Simulation summary

[r2SCAN+rVV10 on rev-vdW-DF2 geometries] bare SnO₂(110) in the rutile structure, ordered monolayer of the phosphonic acid C4H11O3P (R-PO(OH)2 → RPO3H* + H*, R = butyl, H* on a surface anion) (remark: not checked against measurements; sensitive to the slab's thickness; a small difference, which magnifies errors; at one density or more, not every molecule is bonded to the surface; at one density or more, protons moved, so the layer isn't quite the equation's product; at one density or more, a proton has passed between the heads, so the equation gives their average form): ΔE per added molecule (3.11 → 4.66 molecules/nm², ΔE < 0 favorable) = -1.5 eV
[ωB97M-V/SMD//B3LYP-D4] OH⁻ attack on a Zr(OH)₃-OZr(OH)₃ cluster representing ZrO₂ with Zr–O bond rupture in aqueous medium, hydrolysis in 1 M etchant with 6 extra explicit solvent waters (remark: this method missed its lab check; the metal has fewer neighbors than in many solids, so may react far more easily than its film; the metal may hold too few waters; ωB97M-V's barriers on metals are below measured ones; forms with a further bridge, which can be much lower, were left out): contribution of the gas-phase electronic energy to Δ‡G at T = 25 °C = 72.1 kJ mol⁻¹, continuum solvation contribution to the Gibbs energy of activation at 25 °C = -12.1 kJ mol⁻¹, ZPE contribution to ΔG‡ at 25 °C = -8.8 kJ mol⁻¹, ΔH_therm contribution to ΔG‡(25 °C) = 0.9 kJ mol⁻¹, −TΔS‡ at 25 °C = -4.2 kJ mol⁻¹
[DD-r2SCAN] m-HfO₂, substitutional Nb on the Hf site adjacent to substitutional N on the O site, lowest-energy configuration for each charge state (remark: the pair may not be bound; the supercell may bias an open shell's anisotropy; not checked against measurements): rate of change of the formation energy with equibiaxial tensile strain in (001), charge -2, Fermi level at the top of the valence band = -120 meV/%, dE_f/dε (uniaxial stress ∥ [100], tensile ε > 0, q = -2, EF = E_VBM) = -134 meV/%
[DD-r2SCAN] zinc-blende AlAs in F4̄3m, substitutional Cu on the Al site, lowest-energy configuration for each charge state (remark: not checked against measurements): ΔV_rel (q = -2, EF = EV) = -1.6 Å³, defect relaxation volume in charge state -2 at EF = E_CBM = 4.2 Å³, rate of change of the formation energy with equibiaxial tensile strain in (001), charge -2, Fermi level at the top of the valence band = 8 meV/%, dE_f/dε (uniaxial stress ∥ [110], tensile ε > 0, q = -2, EF = E_VBM) = 4 meV/%
[CCSD(T)//ωB97X-D3(BJ)] the gas-phase ligand exchange InH2F + SiH4 → InH3 + SiH3F (remark: not checked against measurements): ΔrH(298 K) = -47.4 kJ mol⁻¹
[r2SCAN] boron on Si sites in the tetragonal MoSi₂(110) / N-terminated WC-type TaN(0001) coincidence interface, solute replacing Si, d = 1.5 Å from the interface plane, solute density 1/0.71 nm⁻², coincidence cell 4:9, twist 0.1°, ε(TaN) = 2.8%, 2.5% (remark: not checked against measurements; an idealized interface, with no sites tried inside the TaN): segregation energy E_seg (zero: solute substituting in bulk MoSi₂, negative: bound) = -0.64 eV
[rev-vdW-DF2] Rh in place of one Ir atom 0.6 Å below the Si-terminated IrSi(011) surface, axes b < a < c (remark: this method missed its lab check on pure metals): formation energy of substitutional Rh on the Ir site (referenced to the elemental solids) = -0.37 eV, ΔE_seg (this site minus the equivalent site at 3.5 Å depth) = 0.00 eV
[r2SCAN] single GeS sheet adopting the SnS crystal structure, at +1% biaxial strain, in a form that is relaxed from a start with the two planes slid opposite ways, and the metals close together between the chalcogens, on the polar form's lattice (remark: not checked against measurements): ΔE vs. the polar structure = 64.49 meV per 4-atom cell
[DD-PBE0 on HSE06 geometries] hafnon (HfSiO₄), vacancy on the O sublattice adjacent to substitutional B on the Si site, charge 0, spin 1/2, about Cs symmetry, nucleus: Hf with 7 O at 2.10 to 2.29 Å, 3.61 Å from the atom with the most spin (remark: hardly checked against measurements for such a metal; the orbital term is left out, and may be large; the isotropic part lacks core polarization): isotropic hyperfine coupling constant of ¹⁷⁷Hf = 70.1 MHz, axial part (A∥ − A_iso)/2 of the ¹⁷⁷Hf hyperfine tensor = 9.17 MHz
[HSE06 ΔSCF on r2SCAN+rVV10 geometries] α-quartz SiO₂(101̄0) with 7.6 vicinal silanols per nm², Cl atom (bonded to Hf; 4.6 Å above the adsorbate-free surface's top heavy atom) of intact adsorbed HfCl4, adsorbate coverage of 0.76 per nm² (remark: not checked against measurements): chemical shift ΔEb of the chlorine 2p3/2 binding energy relative to chlorine bonded to hafnium in HfCl₄ vapour = -1.60 eV
[HISS] rock-salt MgO, substitutional Re on the Mg site, μ_tot(q = +4) = 1 μB, μ_tot(q = +3) = 2 μB (remark: an unsure charge correction; such barriers missed their lab check, and real ones can be far lower): classical hole capture barrier at charge +3 from the configuration coordinate diagram = 0.08 eV, non-radiative hole-capture barrier by Marcus theory, starting from charge state +3 = 0.08 eV
[r2SCAN+rVV10] (011̄2) facet of InF₃, ligand transfer F* + SiCl(CH3)3 → Cl* + SiF(CH3)3, which hands Cl to a top In atom (originally bonded to 6 F), surface area of 1.17 nm² per cell (remark: not checked against measurements): E(most strongly bound state found) − E(separated reactants) = -1.44 eV, reaction energy from the most strongly bound state found to the separated products = 0.73 eV